We ran DFT-HSE06 on Ca2PCl in No. 166 and found that its computed smallest valence-to-conduction band separation at the same k-point is 2.55 eV.
We ran DFT-r2SCAN on AgZn2GaSe4 in I-42m and found that its computed smallest valence-to-conduction band separation at the same k-point is 1.25 eV.